Simulation summary

aqueous [Co(NH3)5(H2O)]²⁺, octahedral, quartet by ωB97M-V/SMD//B3LYP-D4 with no outer waters → HOMO energy level (E_HOMO) -9.090 eV, LUMO energy level (E_LUMO, potentially a diffuse state) 0.657 eV, ΔG_solv (implicit solvent) -794.9 kJ/mol, dipole moment (origin at the center of mass) 1.88 D
H2SO4-promoted aqueous-phase hydrolysis of the Si-O linkage in the Si(OSiH3)2F-OSiH3 cluster representing SiO2, 3 additional explicit water molecules, 1 M preassociated etchant, alternative associative pathway, not the lowest path found by PBE0-D3(BJ)/SMD//B3LYP-D4 (remark: this method missed its lab check) → maximum Gibbs energy rise from the reactants or any minimum to a later transition state at 25 °C 75.8 kJ/mol
gas-phase reaction HN(CH3)2 → CH3NCH2 + H2 by ωB97M-V//PBE0-D3(BJ) (remark: not checked against measurements) → reaction enthalpy Δ_rH at T = 298 K 102.9 kJ/mol
bare C54-TiSi2(001), reaction Hacac → C5H7O2* + H* (by C-H scission, with further changes of bonds; Hacac = acetylacetone (enol)), 1.57 nm² cell by RPBE//r2SCAN+rVV10 (remark: r2SCAN+rVV10 missed its lab check on barriers; the slab has a lower form) → E_a from the adsorbed state 1.52 eV, saddle-point energy relative to the isolated reactants 0.76 eV
NH3 adspecies on the Al termination of Al3Ti(110) by detailed balance with unit sticking on r2SCAN+rVV10//rev-vdW-DF2 (remark: the same calculation in rev-vdW-DF2 missed its lab check on binding energies) → desorption rate constant at 200 °C, log10(k/s⁻¹) 5.9, desorption rate constant at 300 °C, log10(k/s⁻¹) 7.4, desorption rate constant at 400 °C, log10(k/s⁻¹) 8.5
ZrHCl3···SiH3SiH2Cl product complex formed by gas-phase ligand exchange between ZrCl4 and Si2H6, 2S+1 = 1 by ωB97X-D3(BJ) → silicon–chlorine distance for the bond that the reaction forms 2.11 Å, Mayer bond order for the silicon–chlorine bond established in the course of the reaction 0.94
amorphous indium gallium oxide with an atomic In:Ga ratio of 1:5, In atom (neighbours O at 2.09, 2.12, 2.16, 2.19 and 2.29 Å; nearest metal Ga at 3.05 Å; 5.21 Å from the defect) at an O vacancy holding one H (charge 0; as H on metal; the missing O was bonded to 3 Ga; nearest metals Ga at 1.8 Å, Ga at 2.0 Å, Ga at 2.7 Å, Ga at 3.1 Å and Ga at 3.4 Å) by LAK on r2SCAN geometries (remark: not checked against measurements; a learned potential made the glass; the isotropic part lacks core polarization; this form is never the stable one in HSE06) → ¹¹⁵In hyperfine tensor average (A_xx + A_yy + A_zz)/3 54.8 MHz, ¹¹⁵In A-tensor principal value (smallest by absolute value) 54.0 MHz, intermediate-magnitude principal value of the ¹¹⁵In hyperfine tensor 54.2 MHz, ¹¹⁵In hyperfine coupling tensor principal component (largest in magnitude) 56.2 MHz
reaction Hf(N(CH3)2)2* + H* → Hf(N(CH3)2)* + HN(CH3)2* on Si-terminated HfSi(210) (axes b < c < a) by harmonic transition-state theory on r2SCAN+rVV10//rev-vdW-DF2 (remark: the same calculation in rev-vdW-DF2 missed its lab check on barriers; a lower minimum lies just before the saddle; no saddle was found on the path) → log10 of the forward rate constant in s⁻¹ at 200 °C, per site at unit coverages -2.9, log10 of the forward rate constant in s⁻¹ at 300 °C, per site at unit coverages 0.0, log10 of the forward rate constant in s⁻¹ at 400 °C, per site at unit coverages 2.1
Si-O scission by HO2⁻(aq) (no O-O scission in the anion, SiO2 modeled as the cluster SiF3-OSiH3), 3 extra explicit H2O, [etchant] = 1 M, associative alternative to the lowest pathway found by PBE0-D3(BJ)/SMD//B3LYP-D4 (remark: this method missed its lab check; rough, as a constrained structure stands in for a saddle) → maximum Gibbs energy rise from the reactants or any minimum to a later transition state at 25 °C 62.2 kJ/mol
water-solvated [Ni(OH)2(H2O)4] complex, octahedral structure, 2S + 1 = 3 by ωB97M-V/SMD//B3LYP-D4 with 12 explicit outer waters → average net IAO charge on all outer waters combined -0.16 e
bare α-Al2O3(0001), F atom (bonded to C; one of 2 alike) of intact adsorbed CHF3, coverage 0.73 per nm² by HSE06 ΔSCF on r2SCAN+rVV10 geometries (remark: not checked against measurements) → F 1s binding energy minus that of F bonded to C in gaseous CHF3 -0.16 eV
dissociative attachment of a free electron to AlCl(AsH3) (gas phase, products Al(AsH3)⁻ and Cl) by r2SCAN-D4//ωB97X-D3(BJ) (remark: not checked against measurements) → 0 K thermochemical limit for the reaction 4.16 eV
amorphous Si2N2O functionalized with NH2 at 1.7/nm², OH at 3.4/nm² and NH at 3.4/nm², inhibitor layer of (dimethylamino)trimethylsilane (bound by SiMe3(NMe2) + H* → SiC3H9* + C2H7N), 1.18 nm² surface unit cell by rev-vdW-DF2//r2SCAN+rVV10 (remark: r2SCAN+rVV10 missed its lab check on layers' densities and losses; one patch of a glass that a learned potential made; the slab has a lower form) → coverage-dependent reaction energy per added molecule (0 to 0.8 molecules per nm²) -0.91 eV, coverage-dependent reaction energy per added molecule (0.8 to 1.7 molecules per nm²) -0.75 eV, coverage-dependent reaction energy per added molecule (1.7 to 2.5 molecules per nm²) -0.32 eV, coverage-dependent reaction energy per added molecule (2.5 to 3.4 molecules per nm²) 0.33 eV
bare W(110), reaction Hf(NMe2)4 → Hf(NMe2)3* + NMe2* (Hf(NMe2)4 = tetrakis(dimethylamido)hafnium), 1.13 nm² cell, gas at 10 Pa by transition-state theory on rev-vdW-DF2//r2SCAN+rVV10 (remark: this method missed its lab check on sticking probabilities; a higher saddle may lie on the way; with estimated vibrations) → log10 of the rate constant from the adsorbed state in s⁻¹ at 250 °C 8.8
SiH(NMe2)3 adsorbed on a free monolayer of MoS2, adsorbed as the whole molecule, 0.72 per square nanometre by RPBE-D3//r2SCAN+rVV10 (remark: not checked against measurements) → electronic adsorption energy ΔE_ads, exothermic negative -0.68 eV
Sn on Se's site in free-standing monolayer 1T-SnSe2 by HSE06 (remark: such values missed their lab check) → double acceptor level (−2/−1) above E_v 2.09 eV, double acceptor level (−2/−1) below E_c -0.57 eV, ε(-1/-2) − E_vac -4.49 eV
F on O's site in amorphous In-Ga-Zn oxide (In:Ga:Zn = 3:1:1), at an O site originally bonded to Zn at 1.91 Å, In at 2.02 Å, In at 2.03 Å, Fermi level at the conduction band minimum, against ½F2 and ½O2 by HSE06 (relaxed in HSE06) (remark: a learned potential made the glass; not checked against measurements; one site in one model; the ion has left its site, so it's more like an interstitial near a neutral vacancy; includes a lasting rearrangement of the glass) → formation energy in charge state -1 1.19 eV
8-formula-unit anatase TiO2 supercell with 1 Hf substituted for Ti, relaxed to zero stress, P-42m symmetry, referred to the ideal anatase cell with a ≤ b by LDA (remark: not checked against measurements) → lattice parameter a 3.767 Å, b lattice parameter 3.767 Å, cell length c 9.617 Å, volume per f.u. 34.12 Å³
AlN(0001) surface with 3/4 of the topmost Al atoms terminated by NH2 and the remaining 1/4 by NH3, Al atom (bonded to 3 C, and to N of the surface) of intact adsorbed AlMe3, θ = 1.00 nm⁻² by HSE06 ΔSCF on r2SCAN+rVV10 geometries (remark: not checked against measurements; the slab has an unscreened polarization field) → binding-energy shift ΔE_B of the Al 2p3/2 level relative to Al with 3 C neighbors in gaseous Me3Al -3.09 eV
dissociative attachment of a free electron to ReOF5 (gas phase, products ReOF4⁻ and F) by r2SCAN-D4//ωB97X-D3(BJ) (remark: not checked against measurements) → 0 K thermochemical limit for the reaction 0.92 eV
dissociative attachment of an electron to an isolated Cu(OH) molecule yielding OH⁻ and atomic Cu by B2GP-PLYP-D3(BJ)//ωB97X-D3(BJ) (remark: not checked against measurements) → 0 K thermochemical limit for the reaction 1.38 eV
an O vacancy near the interface of amorphous SiO2 on amorphous InGaZnO4 (model 2), 1.8 Å into the amorphous SiO2 from interface 2, at a site bonded to 1 In + 1 Si, Fermi level at the VBM of amorphous InGaZnO4, against O2 molecules by HISS (remark: one site in one model; not checked against measurements) → defect formation energy in charge state +1 2.04 eV, defect formation energy in charge state 0 4.92 eV
SiH2Cl2 on clean Ir(111), coverage 0.98 per nm², reacted: split into SiCl2 (on Ir) and 2 × H (on Ir), 2 Si-H bonds opened by rev-vdW-DF2 → shortest adsorbate–surface Si–Ir distance 2.31 Å
aqueous Sn(OH)2F-OSn(OH)3 + F⁻ reaction (Sn–O cleavage, SnO2 cluster model), 3 additional explicit water molecules, 1 M etchant, pathway in which the metal first binds the incoming group by ωB97M-V/C-PCM//B3LYP-D4 (remark: this method missed its lab check; includes the metal's uptake of water; the metal may hold too few waters; forms with a further bridge, which can be much lower, were left out) → relative Gibbs energy of the pre-reactive complex (25 °C, separated reactants as zero) -120.2 kJ/mol, ΔG_TS1 relative to the sum of the isolated reactants (Sn–F bond making, T = 25 °C) -104.4 kJ/mol, intermediate free energy referenced to the free reactants (bond not yet broken, entering group other than water bonded to the metal, 25 °C) -168.5 kJ/mol, ΔG(isolated reactants → transition state 2) for cleavage of the Sn–O bond at 25 °C -116.4 kJ/mol, Gibbs free energy of the product complex relative to the separated reactants at 25 °C -129.3 kJ/mol
cubic aluminium phosphide, hydrogen interstitial, charge state +1, free-carrier scattering neglected by PBEsol (partly with r2SCAN force constants) + T-matrix and Boltzmann transport (remark: the same calculation in r2SCAN missed its lab check on dopants that give free carriers; the defect's scattering is probably a little low; rough, as an atom is too loosely held to be harmonic; rough, as it relaxed to another structure than r2SCAN's; that move may be an artifact of one k-point) → defect concentration for a 10% reduction in lattice thermal conductivity at 300 K 3e+18 cm⁻³, defect concentration for a 50% reduction in lattice thermal conductivity at 300 K 6.4e+19 cm⁻³
the reactant complex of the gas-phase ligand exchange WCl6 + AlI3 → WCl5I + AlClI2, singlet by ωB97X-D3(BJ) → aluminum–chlorine distance for the bond that the reaction forms 2.34 Å, Mayer bond order for the aluminum–chlorine bond established in the course of the reaction 0.58
CH3NHCHCH2 on the mixed cobalt/silicon-terminated CoSi (100) surface by optB88-vdW//rev-vdW-DF2 (remark: the same calculation in rev-vdW-DF2 missed its lab check) → adsorbate binding energy (negative = attractive) -1.76 eV, formation energy taking CH4(g), NH3(g) and H2(g) as reference states 1.81 eV
clean AlN(0001) with a 2×2 Al-adatom reconstruction, neutral B atom on Al's site, surface cell area 1.00 nm² by HSE06-D3(BJ)//r2SCAN+rVV10 (remark: r2SCAN+rVV10 missed its lab check) → segregation energy from the fifth atomic layer to an adatom's place (negative if favourable) -1.69 eV, segregation energy from the fifth atomic layer to the top atomic layer (a site that bears an adatom) (negative if favourable) -0.54 eV, segregation energy from the fifth atomic layer to the top atomic layer (a threefold site) (negative if favourable) -0.83 eV, fifth-to-third atomic layer segregation energy ΔE_seg (negative when energetically favored) -0.15 eV
Si(100)-(2×1) with the dangling bond of each dimer atom saturated by H, band of the skeletal bend at N bonded to two C and Si (mixed with the motion of the slab's own bonds; one mode per cell) at the reacting site after the step Si-H* + Hf(NEtMe)4 → Si-NEtMe* + HfH(NEtMe)3, 1.2 nm² supercell by rev-vdW-DF2 (remark: not checked against measurements; the product may have lower forms; less sure, as it couples to atoms that were held) → infrared band strength per cell for out-of-plane polarisation 0.4 km/mol
monoclinic ZrO2 (P21/c) alloyed with Sc and V at 9.38% and 9.38% of the metal sites, respectively, fully relaxed Zr26Sc3V3O64 supercell, one special quasi-random structure by r2SCAN+rVV10 (remark: not checked against measurements) → shortest edge length of the pseudo-cubic unit cell 5.105 Å, intermediate pseudocubic lattice parameter 5.142 Å, longest pseudocubic lattice parameter 5.345 Å
clean (110) surface of molybdenum, surface Mo atom (bonded to 10 Mo, and to 2 C and Ru of the adsorbate; 0.1 Å above the adsorbate-free surface's top heavy atom; one of 2 alike) beside intact adsorbed Ru(EtCp)2, θ = 0.89 nm⁻² by r2SCAN ΔSCF on r2SCAN+rVV10 geometries (remark: its lab check passed, but had no case like this; partly dissociated, with a bond stretched by over 18%) → binding energy of the Mo 3d5/2 photoemission line (zero at the Fermi level, calibrated using one measured line) 227.88 eV, binding energy offset of the molybdenum 3d5/2 photoemission peak from the substrate's own peak -0.02 eV, initial-state Mo 3d5/2 chemical shift referenced to the substrate signal -0.02 eV, final-state component of the Mo 3d5/2 CLS (referenced to the substrate line) 0.00 eV
cleavage of the Si–O bond by aqueous HF2⁻ in the Si(OSiH3)2(OCH3)-OSiH3 cluster model of SiO2, 3 additional explicit water molecules, 1 M etchant, associative mechanism by r2SCAN-D4/SMD//B3LYP-D4 (remark: this method missed its lab check; the change with temperature is unreliable) → lg(k/s⁻¹) per bond from Eyring theory at 80 °C and c(etchant) = 1 mol/L 2.9